Computed values

Co₂Mn [Fd-3m, no. 227], on the lattice of TiCo2 / r2SCAN meta-GGA / single-crystal elastic constant C44 72.58 GPa / largest on-site spin moment 3.730 μ_B / Poisson's ratio from the Hill-averaged bulk and shear moduli 0.399 / longitudinal wave speed c_L in a polycrystal 5.473 km s⁻¹ / polycrystalline shear wave velocity 2.245 km s⁻¹ / θ_D^el 331.6 K
GaIr₂YCa [Imm2, no. 44] / HSE06 hybrid DFT / wavenumber of the lowest-lying optical phonon at the Brillouin zone centre (negative if imaginary) 87.96 cm^-1
Na2YSbTe4 [P2/m] / DFT (PBEsol) / formation energy per atom -0.87 eV per atom
TiIn₂F₆ [P-3m1, no. 164], +1.6% uniaxial strain along [1-100] / HSE06 hybrid DFT / lattice parameter a 6.042 Å / lattice parameter c 4.895 Å / density 4.278 g/cc / mean nearest-neighbour (NN) spacing 2.073 Å / shortest F nearest-neighbour distance 1.874 Å / distance from F to its farthest first-shell neighbor 1.875 Å
Hf₂GeSiO₈ [I-4, no. 82], +0.5% biaxial strain in the (001) plane / r2SCAN meta-GGA (remark: doubtful) / directionally averaged hole effective mass (harmonic mean) 1.514 m₀
CuBiBaSe₃ [Cmcm, no. 63] / MACE-MPA-0 (machine-learned potential) / wavenumber of the lowest-lying optical phonon at the Brillouin zone centre (negative if imaginary) 24.81 cm^-1
GaAl₃Ir₂Zr₂ [Cm, no. 8], +3% biaxial strain in the (010) plane / r2SCAN meta-GGA / distance from Ga to its farthest first-shell neighbor 3.292 Å / strain perpendicular to the (010) plane -3.127 %
Ni₄CoY₂Si₃ [P-4m2, no. 115], at 4 GPa / DFT (PBEsol) / lattice parameter a 3.857 Å / lattice parameter c 9.416 Å / density 6.587 g/cc / mean nearest-neighbour (NN) spacing 2.406 Å / shortest Si nearest-neighbour distance 2.260 Å / distance from Si to its farthest first-shell neighbor 2.287 Å
SnSiGeO₆ [P1, no. 1], +2.4% biaxial strain in the (010) plane, other dimensions held / PET-MAD-S 1.6 (machine-learned potential) / E_strain 3.814 meV/atom / mean biaxial stress (tension positive) 1.658 GPa
SnCoIrMn [F-43m, no. 216], -1% uniaxial strain along [110] / r2SCAN meta-GGA / N(E) within ~0.2 eV of E_F 0.271 states/eV per atom / Fermi velocity averaged over the Fermi surface 6.511 10⁵ m/s / spin polarisation in the vicinity of the Fermi level 59.87 % / largest on-site spin moment 3.647 μ_B
coesite (silica), +1% biaxial strain in the (100) plane / r2SCAN meta-GGA / theoretical energy gap 6.43 eV [measured: unstrained SiO2 (amorphous): band gap 8.8 eV (photoconductivity threshold taken as the gap)]
NdHI₂ [R3m, no. 160] / HSE06+D3(BJ) (remark: not the ground state) / largest on-site spin moment 3.004 μ_B
LiGe₂As₃ [Imm2, no. 44] / HSE06 hybrid DFT / V/N 23.0 Å3/atom
Ge3SiC4 [P-6m2], -1% uniaxial strain along [11-20] / HLE16 / theoretical energy gap 2.19 eV
GaV₆N [R-3, no. 148] / DFT-LDA / N(E) within ~0.2 eV of E_F 1.010 states/eV per atom
Y₂Sr₂O₅ [P4/mmm, no. 123] / CHGNet 0.3.0 (machine-learned potential) (remark: without LO-TO splitting) / highest-frequency Γ mode without LO–TO splitting 665 cm^-1
AuPt₃Zr₂Hf₂ [Amm2, no. 38] / PET-MAD-S 1.6 (machine-learned potential) / V/N 19.2 Å3/atom
ZnInAgGeTe₄ [I-4, no. 82] / PET-OMAD-S (machine-learned potential) / single-crystal elastic constant C11 48.86 GPa / single-crystal elastic constant C12 40.80 GPa / single-crystal elastic constant C13 34.21 GPa / single-crystal elastic constant C33 40.48 GPa / single-crystal elastic constant C44 -10.94 GPa
Ag₁₆RuCo [C2/m, no. 12] / MACE-MPA-0 (machine-learned potential) / compression modulus 92 GPa
NaCl-type indium phosphide / HSE06 hybrid DFT / N(E) within ~0.2 eV of E_F 0.414 states/eV per atom / Fermi velocity averaged over the Fermi surface 8.183 10⁵ m/s
indium fluoride [R-3c, no. 167], -3% biaxial strain in the (0001) plane, other dimensions held / r2SCAN meta-GGA / conduction-band effective mass 0.49 m₀
Mo₄TaTi [F-43m, no. 216] / SevenNet-0 (machine-learned potential) / V/N 17.2 Å3/atom
C₂₉H₂₃OP [Cc, no. 9], at 1 GPa / rVV10 (remark: doubtful) / conduction-band effective mass 6.26 m₀
RhCsSe₂ [R-3m, no. 166] / DFT (PBEsol) / conduction-band effective mass 0.27 m₀